Simulation summary

Q: What does r2SCAN+rVV10 give for trigonal WSeS (tungsten sulfoselenide) in P-3m1, trigonal?
A: The abs(C_Q) for S is 8.14 MHz and the highest nuclear quadrupole resonance frequency of sulfur is 4.07 MHz.